Simulation summary

Within DFT (PBEsol), a (110)-oriented InRu3Nb2 surface (No. 123) (4.5 Å film) is found to have a surface energy γ of 1.97 J/m2.

a (010)-oriented NiNb2As surface (No. 11) (7.2 Å film) was studied in SevenNet-0 (machine-learned potential), where its surface energy γ equals 1.70 J/m2.